{"compound": "InGaZnO₄ with an amorphous structure", "system": "Zn atom (neighbours O at 2.07, 2.08, 2.11, 2.16 and 2.16 Å; nearest metal Zn at 2.71 Å; 3.2 Å from the defect) at interstitial H (charge +1; as a hydroxyl; nearest metals Zn at 2.4 Å, In at 2.7 Å, In at 2.9 Å, Zn at 2.9 Å and In at 2.9 Å)", "method": "LAK ΔSCF on r²SCAN geometries", "remark": "not checked against measurements; a learned potential made the glass; includes a lasting rearrangement of the glass; without the cell's charged background, about 0.2 eV higher per unit of positive charge", "Zn 2p BE shift vs. mean Zn BE of the defect-free film [eV]": 0.32}